Calculated properties

crystal, symmetry, method, bulk modulus [GPa]
MoO16Zn15, Cm, r²SCAN, 139